First-principles data

Sc6TeO12 (R-3) by r2SCAN => median photon energy of the optical transitions 8.601 eV
Cd4Hf3SnO12 (P-1) by PBEsol => median photon energy of the optical transitions 7.393 eV
B5H9 (I4mm) by MN15-L => median photon energy of the optical transitions 10.15 eV
GeZrO3 (P4mm) by r2SCAN => median photon energy of the optical transitions 6.706 eV
ordered Cd0.5Zn0.5Te (P-4m2), +2% [110] uniaxial strain by HSE06+BSE => median photon energy of the optical transitions 3.952 eV
BiF3 (P63/mmc) by BEEF-vdW => median photon energy of the optical transitions 7.666 eV
Sr2Ca2AsBiO (I4mm) by HLE17 => median photon energy of the optical transitions 4.041 eV
potassium cyanide (Cc), at 1 gigapascals by PBEsol => median photon energy of the optical transitions 9.848 eV
Sn3P4 (P-43m) by HSE06+BSE => median photon energy of the optical transitions 3.732 eV
SrO (P63/mmc), -1% biaxial strain in the (11-20) plane by SCAN => median photon energy of the optical transitions 9.077 eV
Sn2HfSiO8 (Pmmn) by PBEsol => median photon energy of the optical transitions 8.970 eV
TiLi2Ag2S4 (I-42m) by r2SCAN-L => median photon energy of the optical transitions 4.319 eV
TiZrMg2O6 (R3) by r2SCAN => median photon energy of the optical transitions 7.727 eV
Cd6Sn2S7Se (P3m1) by PBEsol => median photon energy of the optical transitions 4.400 eV
pyrite-type GeN2 (Pa-3), -3% uniaxial strain along [111], other dimensions held by r2SCAN => median photon energy of the optical transitions 9.162 eV, strain-induced change in total energy 16.78 meV per atom, uniaxial stress σ (positive in tension) -20.63 GPa
HgBrI (Cmc21), at 1 GPa by r2SCAN+D3(BJ) => median photon energy of the optical transitions 5.738 eV
TaVP2O10 (P4mm), at 6 GPa by PBEsol => median photon energy of the optical transitions 5.903 eV
ZnHgMg2S4 (Cm) by TASK => median photon energy of the optical transitions 8.038 eV
ordered GeTe0.5S1.5 (C2), +0.5% [010] uniaxial strain by r2SCAN => median photon energy of the optical transitions 5.213 eV, strain-induced change in total energy 0.014 meV per atom, uniaxial stress σ (positive in tension) 0.129 GPa
Mg2Cd2S2TeSe (Pm) by r2SCAN => median photon energy of the optical transitions 6.013 eV
TaCsN2O8 (C2/m) by PBEsol => median photon energy of the optical transitions 7.369 eV
strontium hafnium selenide (Amm2) by r2SCAN => median photon energy of the optical transitions 3.599 eV
lead(II) sulfide (I4/mmm) by HSE06 => median photon energy of the optical transitions 3.363 eV
Pb3Te2Br2 (C2/m), +1.5% biaxial strain in the (001) plane, other dimensions held by PBEsol => median photon energy of the optical transitions 2.839 eV, strain-induced change in total energy 2.379 meV per atom, mean in-plane stress σ_∥ (positive = tensile) 0.749 GPa
SrSbAsO6 (P312), +3% shear strain between [1-100] and [0001] by PBEsol => median photon energy of the optical transitions 9.427 eV, strain-induced change in total energy 1.667 meV per atom, shear stress component 1.309 GPa
AgAlSe2 (P-4m2), +1.5% biaxial strain in the (001) plane by r2SCAN => median photon energy of the optical transitions 5.828 eV, strain-induced change in total energy 2.199 meV per atom, mean in-plane stress σ_∥ (positive = tensile) 0.964 GPa
2H-tungsten telluride (P63/mmc) by TM => median photon energy of the optical transitions 3.403 eV
LiSeAsS (Cm) by GAM => median photon energy of the optical transitions 1.678 eV
BiInRb2I6 (Fm-3m) by PBEsol => median photon energy of the optical transitions 1.732 eV
Pb2CdSnS4 (Pmm2) by TASK => median photon energy of the optical transitions 3.910 eV
ZnV2O6 (C2) by r2SCAN => median photon energy of the optical transitions 5.873 eV
Pb4SSe2Te (F222) by mBJ => median photon energy of the optical transitions 2.927 eV